Simulation summary

amorphous InGaZnO₄, nearest metal to an H on metal at an O vacancy holding two H (charge 0); r2SCAN meta-GGA (remark: such values missed their lab check; a learned potential made the glass; some sites aren't minima in HSE06; some sites include a lasting rearrangement of the glass); mean absolute ⁶⁷Zn quadrupolar coupling constant C_Q over 14 sites where that atom is Zn: 18.1 MHz; smallest absolute ⁶⁷Zn quadrupole coupling constant C_Q among 14 sites occupied by Zn: 11.0 MHz; largest absolute ⁶⁷Zn quadrupole coupling constant C_Q among 14 sites occupied by Zn: 33.9 MHz; 1σ width of the distribution of zinc-67 quadrupolar coupling (C_Q) magnitudes over 14 Zn sites: 6.9 MHz; size of the quadrupole coupling C_Q of ⁶⁷Zn (mean over the 8 sites where it's bonded to 3 O and 1 H): 19.0 MHz; size of the quadrupole coupling C_Q of ⁶⁷Zn (mean over the 3 sites where it's bonded to 4 O and 1 H): 14.1 MHz